DFT results

intermetallic Mg5Sc3 in #65 was studied in HSE, where its computed energy band gap equals 0.0 eV.
Within MACE-MPA-0 (machine-learned potential), the rubidium copper nickel chloride Rb2CuNiCl6 in #164 (under biaxial strain of +2% in the (0001) plane, other dimensions fixed) is found to have an energy relative to the unstrained structure of 2.609 meV/atom and an average in-plane stress (tensile positive) of 0.733 GPa.
Ti4Nb4Ta4CoCu3 in #215 was studied in GGA-PBEsol, where its formation energy equals 0.1 eV atom⁻¹.
Within HSE, intermetallic YReNi4 in #216 is found to have a magnetization M of 0.8 μB/atom.
FeOI in #13 was studied in r²SCAN+rVV10, where its formation energy equals -1.2 eV atom⁻¹.
intermetallic MnFeCo3Ni3 in #65 was studied in r²SCAN, where its average DOS within approximately ±0.4 eV of the Fermi level equals 0.725 states/eV per atom, its spin polarisation near the Fermi level equals -50.72 % and its maximum spin magnetic moment on a single atom equals 3.275 Bohr magnetons.
ScSiSe3 in #148 ((0001) in-plane biaxial strain of +3%) was studied in HSE06+D3, where its (0001) out-of-plane strain equals -1.671 %.
Sn3Si5C8 in #156 (using the Ge3Si5C8 cell parameters) was studied in DFT-LDA, where its average DOS within approximately ±0.4 eV of the Fermi level equals 0.203 states/eV per atom.
Within TPSS, BaFCl in #129 is found to have a computed energy band gap of 5.6 eV.
the aluminum gallium nitride AlGaN2 in #156 (uniaxial [11-20] strain of +2.4%, laterally clamped) was studied in SCAN0, where its computed energy band gap equals 4.5 eV.
Within r²SCAN, Sr2CuN2O8 in #12 is found to have a formation energy of -1.3 eV atom⁻¹.
the rubidium calcium magnesium arsenide Rb2CaMgAs2 in #115 was studied in HSE, where its computed min. direct gap equals 1.869 eV, its Voigt–Reuss–Hill shear modulus equals 14.82 GPa, its Young's modulus (Voigt–Reuss–Hill average) equals 37.15 GPa, its elastic constant C11 equals 54.37 GPa, its elastic constant C12 equals 12.31 GPa and its elastic constant C13 equals 14.93 GPa.